Calculated properties

1. WSSe, nanosheet, two layers, turned 180°, S over W: PBE+D3(BJ) calculated E_gap 1.03 eV
2. monoclinic AlGaAsSb (space group Pm, monoclinic), 1 + 1 superlattice: r2SCAN meta-GGA (remark: doubtful: so small a gap may close between the k-points) calculated E_gap 0.04 eV
3. PtS₂, nanosheet, two layers, parallel, S over S: MS2 calculated E_gap 1.63 eV
4. orthorhombic MgCdZn₂S₃Te (space group Pmm2, orthorhombic), 1 + 1 superlattice: HSE06@PBE (remark: doubtful: differences from other cells or methods may come from unequal k-meshes, smearings or other settings) calculated E_gap 1.34 eV